{"compound": "WCl3Br", "space_group": "No. 12", "system": "point defect I_Cl (2-fold site), x_I = 2.78%", "method": "rVV10", "computed energy gap between occupied and unoccupied states [eV]": 0.034}
{"compound": "Ge3Si", "space_group": "R3m", "method": "GFN1-xTB (tight binding)", "computed energy gap between occupied and unoccupied states [eV]": 0.000}
{"compound": "Ga4As3Bi", "space_group": "C2", "system": "Ge substituting for As (site 1 of 2), 1 in 18", "method": "HSE", "computed energy gap between occupied and unoccupied states [eV]": 0.000}
{"compound": "PdSnSe4", "space_group": "No. 12", "system": "point defect Te_Se (next to 2 Pd and 1 Sn), site fraction 1/24", "method": "HSE06+D3(BJ)", "computed energy gap between occupied and unoccupied states [eV]": 0.134}